Calculated properties

formula  case  theory  remark  Hf 4f7/2 BE (vs. E_vac of the adsorbate-free surface, one-point calibration to experiment) [eV]
surface-fluorinated monoclinic HfO2(001) bearing 7.6 bridging fluorine atoms per square nanometer  Hf atom (bonded to 3 N and 5 C, and to O and F of the surface) of intact adsorbed HfCp(NMe2)3, coverage 0.95 per nm²  r²SCAN ΔSCF on r²SCAN+rVV10 geometries  its lab check passed, but had no case like this; one of several forms of this termination; the surface is metastable, as it has a lower form; its calibration, in a metal, may not carry over; less sure for a transition metal in a compound  22.05